rhombohedral AcCsS$_{2}$ (11$\bar{2}$0) (R3m, #160), 4.4-Å-thick slab; HSE06; avg. NN distance r$_{NN}$ 2.933 Å; distance between the top and bottom atomic planes of the slab 2.835 Å; shortest interatomic contact 2.789 Å
CrB-type scandium monosilicide, Bi incorporated on the Sc sublattice (Bi$_\text{Sc}$), 12.5% Bi substitution; r2SCAN; N(E) within ~0.4 eV of E$_{F}$ 0.473 states/eV per atom